[r²SCAN] polar orthorhombic (Pca21) ZrO2 with Ta on 12.5% of the cation sites and N on 6.25% of the anion sites, stress-free, one quasi-random Zr28Ta4O60N4 cell (remark: not checked against measurements): unit-cell edge length a = 5.273 Å, lattice parameter b = 5.049 Å, c-axis length = 5.085 Å
[r2SCAN+rVV10] 2-atom Al nucleus on H-terminated Si(111) (1 H per top Si), lowest-energy isomer identified, without surface reaction (remark: this method missed its lab check; rests on an intact structure that is metastable against reacting with the surface): average adatom–adatom binding energy per atom of the cluster, isolated-adatom reference (positive = attractive) = 0.50 eV, dissociation energy for loss of one atom as an isolated adatom = 1.01 eV, energy per atom relative to the bulk metal = 2.41 eV, E_b = (E_slab + n E_atom − E_cluster/slab)/n = 1.32 eV
[r2SCAN+rVV10//rev-vdW-DF2] fragmentation of adsorbed CHNH into CH and NH adspecies on Al-terminated RuAl(100) (remark: not checked against measurements): ΔE of reaction with adsorbates at infinite separation = 0.40 eV
[binary-encounter-Bethe (BEB) theory on Hartree-Fock orbitals with an ωB97M-V threshold] gaseous BMe(NMe3), name: methyl(trimethylamine)boron (remark: not checked against measurements): total electron-impact ionization cross section at the peak = 16.5 Å², E(σ_max) for electron-impact ionization = 70 eV